Computed values

| Compound | Space group | Case | Theory | Remark | Result |
|---|---|---|---|---|---|
| IrCuPt4 | I422 | at the lattice parameters of IrCuAl4 | PBEsol | - | DOS within ~0.2 eV of E_F 1.159 states/eV per atom; isotropically averaged Drude plasma energy 3.479 eV; intraband plasma energy for polarisation parallel to the basal plane 2.853 eV; Drude plasma energy ħω_p along the c axis 4.475 eV; orientationally averaged ρλ figure of merit 12.57 10⁻¹⁶ Ω m²; resistivity–mean free path product in the basal plane 18.16 10⁻¹⁶ Ω m² |
| Hf2W3Mn | R-3m | - | PBEsol | - | atomic volume 16.8 A^3/atom |
| chalcopyrite magnesium silicon arsenide | - | under an applied pressure of 1 GPa | PBEsol | doubtful | low-frequency dielectric constant 12.4 |
| B3PAsSb | P3m1 | under an applied pressure of 2 GPa | GW (G0W0 from PBEsol) | - | theoretical E_gap 1.02 eV |
| ScTi | P-3m1 | periodic 2/2 multilayer | LDA | - | E_f 0.07 eV/atom |
| ZrTi2O | Cmmm | - | r2SCAN | - | atomic volume 14.8 A^3/atom |
| LaScNi2Sn2 | P-3m1 | under an applied pressure of 2 GPa | HSE06 | - | atomic volume 20.4 A^3/atom |
| Cs2NaLuI6 | Fm-3m | - | PET-MAD-S 1.6+D3(BJ) (machine-learned potential) | - | E_f -1.90 eV/atom |
| CdBi2SiN4 | I-42m | at 10 GPa | PBEsol | without LO-TO splitting | highest phonon wavenumber at q = 0 (without LO–TO splitting) 783 cm^-1 |
| K2HgSiSe4 | I-42m | uniaxial strain ε = -1.2% along [001] | r2SCAN | - | lowest zone-center optical phonon frequency (negative if imaginary) 33.57 cm^-1; average electronic part of the relative permittivity 5.199; directionally averaged long-wavelength refractive index 2.280; birefringence n_∥ − n_⊥ relative to the optic axis 0.434 |
| TiRu2Ge | P4/mmm | - | GAM | - | bulk modulus 221 GPa |
| Hf2Sn | Fmmm | - | PBEsol | doubtful: it relaxed to a cell whose proportions differ from the given one's by over 8% | atomic volume 21.2 A^3/atom |
| ordered Hg0.25Zn0.75Te | P-43m | - | PET-OMAD-S (machine-learned potential) | - | atomic volume 29.6 A^3/atom |
| Ba2Y2Ag2S2Te3Se | Cm | - | TASK | - | theoretical E_gap 1.72 eV |
| Ba2CdWO6 | I4/m | under an applied pressure of 6 GPa | HSE06 | - | theoretical E_gap 4.59 eV |
| Rb2SnF2Cl4 | C2/m | at the lattice parameters of Rb2GeF2Cl4 | r²SCAN0 | - | theoretical E_gap 6.01 eV |